Simulation summary

Crystal & Case & Theory & Remark & Intrinsic-atomic-orbital (IAO) charge of O (ground state) [e] \\
\hline
(001) silicon with HfO$_{2}$ over an interlayer of SiO$_{2}$ & O atom (bonded to 3 Hf at 2.03 to 2.16 Å; 2.5 Å from the defect's centre; 3.4 Å into the amorphous HfO2 from the SiO2/HfO2 interface nearest the channel's upper face) at an O vacancy (charge 0; 2.7 Å into the amorphous HfO2 from the SiO2/HfO2 interface nearest the channel's upper face) in a stack & HSE06 & one small model of the interface & -0.73 \\
orthorhombic Hf$_{0.5}$Zr$_{0.5}$O$_{2}$(100) film on an amorphous SiO$_{2}$ substrate & O atom (bonded to 1 Si at 1.60 Å and 1 Hf at 2.05 Å with an angle of 99°; 4.5 Å from the defect's centre; 0.9 Å into the amorphous SiO2 from the interface) at an O vacancy (charge -2; 0.4 Å into the orthorhombic Hf0.5Zr0.5O2 from the interface) in a stack & HSE06 & one small model of the interface; the alloy is an ordered stand-in & -0.88 \\
Al2SiO5 on GaN(0001) & O atom (bonded to 1 Si at 1.56 Å and 1 Al at 1.73 Å with an angle of 163°; 3.3 Å from the defect's centre; 2.7 Å into the amorphous Al2SiO5 from the interface at the Ga face (0001) of GaN) at a Ga dangling bond (backed by three N) with added F (charge 0; 0.2 Å into the GaN from the interface at the Ga face (0001) of GaN) in a stack & HSE06 & one small model of the interface & -0.92 \\
Al$_{2}$O$_{3}$ on the Ga-terminated (001) face of GaSb & O atom (bonded to 3 Al at 1.74 to 2.00 Å; 5.4 Å into the amorphous Al2O3 from the interface) in a stack & HSE06 & one small model of the interface & -0.89 \\
SiO$_{2}$/GaN (polar faces) & O atom (bonded to 1 Si at 1.59 Å and 1 Ga at 1.81 Å with an angle of 125°; 4.3 Å from the defect's centre; 1.0 Å into the amorphous SiO2 from the interface at the Ga face (0001) of GaN) at an N vacancy with added O (charge -1; 1.4 Å into the GaN from the interface at the Ga face (0001) of GaN) in a stack & HSE06 & one small model of the interface & -0.87 \\
Si$_{4}$O$_{5}$N$_{2}$ on (001) silicon & O atom (bonded to 3 Si at 1.77 to 1.93 Å; 2.6 Å from the defect's centre; 0.6 Å into the Si from the interface) at interstitial H (charge +1; 0.1 Å into the Si from the interface) in a stack & HSE06 & one small model of the interface; includes a wider rearrangement of the stack; atoms move off their sites & -0.81 \\
SiO2 on 3C-SiC(001) & O atom (bonded to 2 Si at 1.62 Å with an angle of 139°; 5.5 Å into the amorphous SiO2 from the interface) in a stack & HSE06 & one small model of the interface & -0.94 \\
Al$_{2}$O$_{3}$-on-GaN heterostructure with (0001) substrate orientation & O atom (bonded to 3 Al at 1.72 to 1.91 Å; 4.0 Å from the defect's centre; 3.4 Å into the amorphous Al2O3 from the interface at the N face (000-1) of GaN) at interstitial H (charge -1; 5.2 Å into the amorphous Al2O3 from the interface at the Ga face (0001) of GaN) in a stack & HSE06 & one small model of the interface; the glass has partly ordered; atoms move off their sites & -0.89 \\
HfO$_{2}$/SiO$_{2}$/Si$_{0.75}$Ge$_{0.25}$(001) (channel strained to Si) & O atom (bonded to 2 Si at 1.64 to 1.65 Å with an angle of 137°; 2.6 Å from the defect's centre; 0.2 Å into the Si0.75Ge0.25 from the Si0.75Ge0.25/SiO2 interface at the channel's lower face) at interstitial H (charge +1; 1.4 Å into the amorphous SiO2 from the Si0.75Ge0.25/SiO2 interface at the channel's lower face) in a stack & HSE06 & one small model of the interface; the alloy is an ordered stand-in; not converged with the cell's size & -0.90 \\
Al$_{2}$O$_{3}$ on (001) silicon & O atom (bonded to 2 Si at 1.65 Å with an angle of 149°; 3.5 Å from the defect's centre; 0.2 Å into the Si from the interface) at an O vacancy (charge 0; 2.8 Å into the amorphous Al2O3 from the interface) in a stack & HSE06 & one small model of the interface & -0.89 \\
nitrided SiO$_{2}$ film on the Si(001) substrate & O atom (bonded to 2 Si at 1.63 to 1.64 Å with an angle of 152°; 1.6 Å from the defect's centre; 5.5 Å into the amorphous SiO2 from the other interface) at a Si dangling bond (backed by three O) (charge 0; spin moment 1 μB; 5.9 Å into the amorphous SiO2 from the interface) in a stack & HSE06 & one small model of the interface & -0.90 \\
a-SiO$_{2}$-coated a-InGaZnO$_{4}$ (model structure 2) & O atom (bonded to 2 Ga at 1.84 to 1.86 Å and 1 Zn at 2.06 Å; 2.6 Å from the defect's centre; 3.3 Å into the amorphous InGaZnO4 from the interface) at an O vacancy with 2 N in place of 2 O beside it (charge +5; spin moment 1 μB; 4.0 Å into the amorphous InGaZnO4 from the interface) in a stack & HSE06 & one small model of the interface; includes a wider rearrangement of the stack; an unsure alignment; atoms move off their sites; the defect has rebonded away from its first site & -0.89 \\
amorphous Al2O3 on amorphous In3GaZn2O8 & O atom (bonded to 1 Zn at 1.98 Å and 3 In at 2.11 to 2.34 Å; 4.7 Å from the defect's centre; 2.4 Å into the amorphous In3GaZn2O8 from the interface) at an O vacancy (charge 0; 5.2 Å into the amorphous In3GaZn2O8 from the interface) in a stack & HSE06 & one small model of the interface & -0.97 \\
bixbyite-In$_{2}$O$_{3}$(001)/a-Al$_{2}$O$_{3}$ heterostructure & O atom (bonded to 3 Al at 1.82 to 1.93 Å; 2.8 Å from the defect's centre; 4.6 Å into the amorphous Al2O3 from the interface) at an O vacancy (charge 0; 1.9 Å into the amorphous Al2O3 from the interface) in a stack & HSE06 & one small model of the interface & -0.88 \\
m-HfO$_{2}$(001) on a-SiO$_{2}$ & O atom (bonded to 1 Si at 1.59 Å and 1 Hf at 1.99 Å with an angle of 141°; 4.6 Å from the defect's centre; 1.3 Å into the amorphous SiO2 from the interface) at an O vacancy (charge -1; spin moment 1 μB; 0.6 Å into the amorphous SiO2 from the interface) in a stack & HSE06 & one small model of the interface & -0.85 \\
HfO2 on GaN(0001) & O atom (bonded to 2 Hf at 1.90 to 1.94 Å with an angle of 142°; 0.8 Å from the defect's centre; 2.4 Å into the amorphous HfO2 from the interface at the Ga face (0001) of GaN) at an O vacancy (charge 0; 2.5 Å into the amorphous HfO2 from the interface at the Ga face (0001) of GaN) in a stack & HSE06 & one small model of the interface; atoms move off their sites & -0.67 \\
GeO2 on Ge(001) & O atom (bonded to 1 Ge at 1.65 Å; 0.0 Å from the defect's centre; 5.1 Å into the amorphous GeO2 from the interface) at an O dangling bond (backed by one Ge) (charge -1; 5.1 Å into the amorphous GeO2 from the interface) in a stack & HSE06 & one small model of the interface & -0.94 \\
1L WSe$_{2}$ covered by amorphous HfO$_{2}$ & O atom (bonded to 2 Hf at 1.97 to 1.98 Å with an angle of 106°; 3.4 Å from the defect's centre; 1.9 Å into the amorphous HfO2 from the interface) at an O vacancy with added F (charge +1; 0.5 Å into the amorphous HfO2 from the interface) in a stack & HSE06 on HSE06+D3(BJ) geometries & one small model of the interface; includes a wider rearrangement of the stack; atoms move off their sites & -0.74 \\
HfO$_{2}$ on (001) silicon & O atom (bonded to 3 Hf at 1.95 to 2.78 Å; 2.6 Å from the defect's centre; 7.2 Å into the amorphous HfO2 from the interface) at an O vacancy (charge +2; 5.3 Å into the amorphous HfO2 from the interface) in a stack & HSE06 & one small model of the interface; includes a wider rearrangement of the stack; atoms move off their sites; the defect has rebonded away from its first site & -0.72 \\
amorphous SiO$_{2}$ capped with amorphous Al$_{2}$O$_{3}$ & O atom (bonded to 3 Al at 1.78 to 1.84 Å; 2.5 Å from the defect's centre; 5.3 Å into the amorphous Al2O3 from the interface) at an O vacancy (charge 0; 5.2 Å into the amorphous Al2O3 from the interface) in a stack & HSE06 & one small model of the interface & -0.90 \\
Al$_{2}$O$_{3}$-covered 4H-SiC(0001) & O atom (bonded to 3 Al at 1.77 to 1.81 Å; 4.1 Å from the defect's centre; 4.4 Å into the amorphous Al2O3 from the interface at the C face (000-1) of 4H-SiC) at an O vacancy (charge +2; 2.1 Å into the amorphous Al2O3 from the interface at the C face (000-1) of 4H-SiC) in a stack & HSE06 & one small model of the interface; includes a wider rearrangement of the stack & -0.89 \\
amorphous In$_{2}$O$_{3}$ capped with amorphous HfO$_{2}$ & O atom (bonded to 3 In at 2.04 to 2.11 Å; 2.9 Å from the defect's centre; 3.2 Å into the amorphous In2O3 from the interface) at an In vacancy with added 3 H (charge 0; 3.4 Å into the amorphous In2O3 from the interface) in a stack & HSE06 & one small model of the interface; includes a wider rearrangement of the stack & -0.85 \\